Simulation summary

MnSi(BO3)2 in R-3, #148 by r2SCAN+U → compression modulus 180 GPa
BaLa2MnSe5 in I4/mcm, #140 by r2SCAN → compression modulus 51 GPa
Rb2ZnAlAs2Br in I-4m2, #119 by r2SCAN → compression modulus 29 GPa
CuAl4O8H3 in P-6m2, #187 by r2SCAN → compression modulus 187 GPa
PrBiHf2O7 in Ima2, #46 by r2SCAN → compression modulus 124 GPa
Cu6HfTaTe7I in R3m, #160 by r2SCAN → compression modulus 29 GPa
BaMgPd2O6 in P-31m, #162 by r2SCAN → compression modulus 97 GPa
Ba4SrRh2Pd2Ge4H5F in Imm2, #44 by PBEsol → compression modulus 54 GPa
TbNi2Al3 in P6/mmm, #191 by r2SCAN → compression modulus 124 GPa
Hg2TeS in I-42d, #122 by r2SCAN+rVV10 → compression modulus 51 GPa
Mg4PtCu in I422 by r2SCAN → compression modulus 73 GPa
KTiAs in P4/nmm, #129 by r2SCAN → compression modulus 14 GPa
Cs2CaP2O6 in R-3m, #166 by r2SCAN+rVV10 → compression modulus 72 GPa
HfSeS2 in P21/m, #11 by r2SCAN+rVV10 → compression modulus 44 GPa
TaBe2 in Fd-3m, #227 by PBEsol → compression modulus 175 GPa
KMn2FeO6 in C2/m, #12 by r2SCAN+U → compression modulus 66 GPa